Computed values

formula	case	functional	remark	initial-state Bader charge of W (no core hole) [e]	final-state partial charge on W from Bader analysis, including the charge of the core hole [e]
(110) surface of tungsten with a 2×1 superstructure of oxygen in threefold hollows at half-monolayer coverage	surface W atom (bonded to 2 O and 10 W, and to O and Ru of the adsorbate; 1.0 Å below the adsorbate-free surface's top heavy atom; W-O 1.98 to 2.17 Å, W-W 2.76 to 3.37 Å, W-adsorbate O 2.13 Å, W-adsorbate Ru 2.59 Å) beside reacted RuO4 (split into O2Ru (on W) and 2 × O (on W)), coverage 0.88 per nm²	r²SCAN on r²SCAN+rVV10 geometries	other products may be lower	1.06	0.53